Calculated properties

## θ-Al2O3 (space group C2/m), N on O's site next to a vacancy of Al, charge 0, spin 1, on the Al site with 4 O at a mean 1.77 Å and the O site with 3 Al at a mean 1.83 Å, about Cs symmetry, nucleus: Al with 6 O at 1.89 to 1.98 Å, part of the defect, 3.75 Å from the atom with the most spin
DD-PBE0 on HSE06 geometries results
remark: the isotropic part lacks core polarization
²⁷Al Fermi contact coupling A_iso: -0.07 MHz
²⁷Al anisotropic hyperfine constant b (A∥ = a + 2b): 0.36 MHz

## wurtzite AlN (space group P6_3mc), vacancy–scandium defect pair (v_Al–Sc_Al), charge -1, spin 1, about Cs symmetry, nucleus: Al with 4 N at 1.87 to 1.89 Å, 1.89 Å from the atom with the most spin, mean of 2 alike
hybrid DFT (HSE06) results
remark: the isotropic part lacks core polarization
²⁷Al Fermi contact coupling A_iso: -12.4 MHz
²⁷Al anisotropic hyperfine constant b (A∥ = a + 2b): 0.71 MHz